Within r2SCAN, bulk diffusion of Mn in Ru (remark: this method missed its lab check) is found to have a substitutional Mn energy relative to the most stable Mn site there of 0.00 eV and an energy difference between the substitutional Mn–vacancy pair on Ru sites and the most stable state of Mn there of 2.76 eV.